Computed values

an O vacancy near the interface of orthorhombic Hf0.5Zr0.5O2(100) on amorphous Al2O3, 2.1 Å into the orthorhombic Hf0.5Zr0.5O2 from interface 1, at a site bonded to 2 Hf + 1 Zr by HSE06 (remark: one site in one model; a metastable level; this method missed its lab check) → defect charge transition energy (0/-1) above the valence band edge of orthorhombic Hf0.5Zr0.5O2 5.51 eV, (0/-1) defect level below E_C of o-Hf0.5Zr0.5O2 0.05 eV, defect level (0/-1) above E_V of a-Al2O3 5.22 eV, trap depth below the conduction band of amorphous Al2O3, 0/-1 transition 0.21 eV, defect charge transition energy (-1/-2) above the valence band edge of orthorhombic Hf0.5Zr0.5O2 5.15 eV, (-1/-2) defect level below E_C of o-Hf0.5Zr0.5O2 0.42 eV